Simulation summary

At the LDA level, WPCl in P-6m2 shows a DOS near E_F (about ±0.2 eV) of 0.643 states/eV per atom.
At the LAK level, WGeSi in No. 107 shows a DOS near E_F (about ±0.2 eV) of 0.082 states/eV per atom.
At the TPSS level, HfVN₂ in No. 187 (constrained to the HfTaN₂ lattice) shows a DOS near E_F (about ±0.2 eV) of 0.483 states/eV per atom and a mean Fermi velocity ⟨v_F⟩ of 2.878 10⁵ m/s.
At the PBE+D3(BJ) level, PbSiBi₂ in No. 160 shows a DOS near E_F (about ±0.2 eV) of 0.529 states/eV per atom and a mean Fermi velocity ⟨v_F⟩ of 7.933 10⁵ m/s.
According to r2SCAN, La₂RuAlO₆ in No. 148 (ε_[0001] = -1.5%, uniaxial) has a DOS near E_F (about ±0.2 eV) of 0.425 states/eV per atom, a near-E_F spin polarization of -99.92 % and a maximum site-projected spin moment of 0.740 μ_B.
According to LDA (VWN), LuMn₅ in No. 191 (constrained to the LuNi₅ lattice) has a DOS near E_F (about ±0.2 eV) of 1.824 states/eV per atom and a maximum site-projected spin moment of 0.002 μ_B.
At the r2SCAN level, NbSn2S3Se3 in P3m1 shows a DOS near E_F (about ±0.2 eV) of 0.245 states/eV per atom.
According to LAK, Pd6InBBi in P-6 (on the lattice of Pd6AlBBi) has a DOS near E_F (about ±0.2 eV) of 0.295 states/eV per atom.